Calculations on MgCo5O6 (Cm) with MACE-MPA-0 (machine-learned potential) (remark: without LO-TO splitting) yield a highest-frequency Γ mode without LO–TO splitting of 490 cm⁻¹.
With PET-OMAD-S (machine-learned potential), we obtain for InGaAlN3 (Cm) (remark: without LO-TO splitting) a highest-frequency Γ mode without LO–TO splitting of 730 cm⁻¹.
Calculations on hexagonal Ti2Al3C4 (#194) with PET-OMAD-S (machine-learned potential) (remark: without LO-TO splitting) yield a highest-frequency Γ mode without LO–TO splitting of 895 cm⁻¹.
With DFT (PBEsol), we obtain for TlBiSe2 (R-3m) (+2% biaxial strain in the (0001) plane, other dimensions held) (remark: without LO-TO splitting) a highest-frequency Γ mode without LO–TO splitting of 138 cm⁻¹.
With GFN1-xTB (tight binding), we obtain for trigonal Ga2AlP2As (#156) (remark: without LO-TO splitting) a highest-frequency Γ mode without LO–TO splitting of 374 cm⁻¹.
Calculations on rhombohedral ordered Hg0.4Cd0.6S0.4Se0.6 (#160) with Stillinger-Weber (force field) (remark: without LO-TO splitting) yield a highest-frequency Γ mode without LO–TO splitting of 361 cm⁻¹.
Calculations on hexagonal HCdOBr (#186) with DFT (PBE) (remark: without LO-TO splitting) yield a highest-frequency Γ mode without LO–TO splitting of 3619 cm⁻¹.
With SevenNet-l3i5 (machine-learned potential), we obtain for trigonal MgSnAs2 (#156) (remark: without LO-TO splitting) a highest-frequency Γ mode without LO–TO splitting of 270 cm⁻¹.
With DFT (PBEsol), we obtain for Cs2AgYBr6 (Fm-3m) (remark: without LO-TO splitting) a highest-frequency Γ mode without LO–TO splitting of 195 cm⁻¹.
With PET-MAD-S 1.6 (machine-learned potential), we obtain for rhombohedral Nb2CSi (#166) (remark: without LO-TO splitting) a highest-frequency Γ mode without LO–TO splitting of 615 cm⁻¹.
With MACE-MPA-0 (machine-learned potential), we obtain for rhombohedral LaYCO (#160) (remark: without LO-TO splitting) a highest-frequency Γ mode without LO–TO splitting of 462 cm⁻¹.
With DFT (PBE), we obtain for trigonal Al2NP (#156) (remark: without LO-TO splitting) a highest-frequency Γ mode without LO–TO splitting of 632 cm⁻¹.